Simulation summary

- Si₂Ge (#194): PBE density of states within about 0.2 eV of the Fermi energy 0.462 states/eV per atom
- epsilon-TaN (#189), -1.6% uniaxial strain along [0001]: RPBE density of states within about 0.2 eV of the Fermi energy 0.091 states/eV per atom
- D022 VAl3 (I4/mmm), +3.6% biaxial strain in the (001) plane: r²SCAN density of states within about 0.2 eV of the Fermi energy 0.234 states/eV per atom, average vF 1.927 10⁵ m/s, strain-induced change in total energy 34.43 meV/atom, average in-plane normal stress (+ tensile, − compressive) 9.899 GPa
- YbMn₂SbBi (#156), +1.6% uniaxial strain along [0001]: PBEsol (remark: doubtful) density of states within about 0.2 eV of the Fermi energy 0.283 states/eV per atom
- La2CoSnO6 (Fm-3m), at 2.5 GPa: PBE density of states within about 0.2 eV of the Fermi energy 0.163 states/eV per atom, spin polarisation near the Fermi level -3.56 %, maximum site-projected spin moment 0.094 μ_B
- ZnReS4 (P2/m): PBEsol density of states within about 0.2 eV of the Fermi energy 0.460 states/eV per atom
- In₄Sb₃N (#215): LAK density of states within about 0.2 eV of the Fermi energy 0.281 states/eV per atom
- MnTaZr (#74): r2SCAN+rVV10 density of states within about 0.2 eV of the Fermi energy 0.710 states/eV per atom
- Mo₃Sb₂ (#166): revTPSS density of states within about 0.2 eV of the Fermi energy 0.755 states/eV per atom
- LaKSi₄ (#47), +3% biaxial strain in the (100) plane, other dimensions held: PBE density of states within about 0.2 eV of the Fermi energy 0.419 states/eV per atom, average in-plane normal stress (+ tensile, − compressive) 2.010 GPa
- GaCo (#221), on the lattice of RuGa: PBEsol density of states within about 0.2 eV of the Fermi energy 0.735 states/eV per atom, average vF 2.723 10⁵ m/s, spin polarisation near the Fermi level 37.68 %, maximum site-projected spin moment 0.252 μ_B
- TaW2Mo (F-43m): PBE+SOC density of states within about 0.2 eV of the Fermi energy 0.427 states/eV per atom, average vF 7.289 10⁵ m/s
- ordered Zr₀.₅Ti₀.₅Se₂ (#119), +4.5% biaxial strain in the (001) plane: PBE (remark: doubtful) density of states within about 0.2 eV of the Fermi energy 0.179 states/eV per atom
- WN (#194): r²SCAN density of states within about 0.2 eV of the Fermi energy 0.288 states/eV per atom
- Ge3Si2C3 (Amm2): PW91 density of states within about 0.2 eV of the Fermi energy 0.271 states/eV per atom
- V4Co4N (Imm2), -2% uniaxial strain along [010]: PBEsol density of states within about 0.2 eV of the Fermi energy 1.198 states/eV per atom, spin polarisation near the Fermi level -9.45 %, maximum site-projected spin moment 0.361 μ_B, strain-induced change in total energy 1.462 meV/atom, applied uniaxial stress (σ > 0 for tension) -2.164 GPa